Calculated properties

free-standing BiOCl monolayer with an O adatom
functional: dielectric-dependent range-separated hybrid r²SCAN
remark: the same atoms are lower as another defect; such values missed their lab check
ε(0/-) − E_v: 2.26 eV
E_c − ε(0/-): 2.67 eV
vacuum-referenced (0/-1) charge transition level: -6.55 eV
ε(-/2-) − E_v: 3.10 eV
E_c − ε(-/2-): 1.83 eV
vacuum-referenced (-1/-2) charge transition level: -5.71 eV

an extra Ni atom in organosilicate glass (SiCOH) with two methyl groups to three Si, mean over cells' lowest sites
functional: DD-PBE0 on r²SCAN geometries
remark: not checked against measurements; the glass is a bond-switching model
ε(2+/+) − E_v: 3.88 eV
ε(+/-) − E_v: 7.00 eV

wurtzite beryllium monoxide, Zn_Be defect
functional: DD-RSH-CAM
remark: the host's gap may be too wide
ε(0/2-) − E_v: 10.14 eV
E_c − ε(0/2-): 1.54 eV

niobium substituting for molybdenum next to one hydrogen adatom in free-standing monolayer 2H-MoS₂
functional: dielectric-dependent range-separated hybrid r²SCAN
remark: the same atoms are lower as another defect; such values missed their lab check
ε(0/-) − E_v: 2.50 eV
E_c − ε(0/-): 0.25 eV
vacuum-referenced (0/-1) charge transition level: -4.16 eV

4H-carborundum, nearest-neighbor O_C–V_Si pair, global-minimum configuration found for each charge state
functional: r2SCAN
remark: not checked against measurements
ε(0/-) − E_v: 1.63 eV
pressure coefficient of ε(0/-1) − E_V: 3 meV/GPa
pressure dependence of the (0/-1) level depth below E_C, d(E_C − E_T)/dP: -1 meV/GPa

Sn_S defect in a free-standing 1T-HfS₂ monolayer
functional: dielectric-dependent range-separated hybrid r²SCAN
remark: depends on the cell's size; a charge is only barely stable; such values missed their lab check
ε(+/0) − E_v: 2.06 eV
E_c − ε(+/0): 0.99 eV
vacuum-referenced (+1/0) charge transition level: -5.43 eV

O_S defect in a free-standing 1T-SnS₂ monolayer
functional: dielectric-dependent range-separated hybrid r²SCAN
remark: the defect holds the carrier little better than the perfect sheet does; such values missed their lab check
ε(2+/0) − E_v: 0.44 eV
E_c − ε(2+/0): 3.15 eV
vacuum-referenced (+2/0) charge transition level: -7.59 eV

P on Se's site in free-standing monolayer 1T-ZrSe2
functional: HSE06
remark: such values missed their lab check
ε(+/-) − E_v: 0.29 eV
E_c − ε(+/-): 0.92 eV
vacuum-referenced (+1/-1) charge transition level: -5.89 eV

zinc-blende gallium monophosphide, Crᵢ defect
functional: HSE06
remark: a lower state may be missing; less sure for a partly filled d or f shell; a charge may not be stable; this method missed its lab check
ε(2+/+) − E_v: 0.01 eV
E_c − ε(2+/+): 2.25 eV

B4 zinc monoxide, As_O defect
functional: DD-RSH-CAM
remark: the host's gap may be too wide; this method missed its lab check
ε(3+/+) − E_v: 2.30 eV
E_c − ε(3+/+): 1.64 eV
ε(+/0) − E_v: 2.31 eV
E_c − ε(+/0): 1.63 eV
ε(0/-) − E_v: 2.93 eV
E_c − ε(0/-): 1.01 eV
lab value: ZnO (P63mc): defect level above the valence band = 164 meV (for As, As-related acceptor, deeper of two, photoluminescence)

CuAu-ordered Ga₀.₅Al₀.₅As, Hf_Al defect, alloy with an ordered atomic arrangement
functional: G₀W₀@r²SCAN + r²SCAN relaxation energies
remark: spin-orbit coupling matters here, and is left out; less sure for a partly filled d or f shell; not converged with the cell's size; not checked against measurements
ε(+/0) − E_v: 1.61 eV

baddeleyite (zirconium(IV) oxide), Ruᵢ defect
functional: DD-RSH-CAM
remark: a lower state may be missing; less sure for a partly filled d or f shell; this method missed its lab check
ε(4+/3+) − E_v: 1.79 eV
E_c − ε(4+/3+): 4.50 eV
ε(3+/2+) − E_v: 2.35 eV
E_c − ε(3+/2+): 3.93 eV
ε(2+/+) − E_v: 3.59 eV
E_c − ε(2+/+): 2.70 eV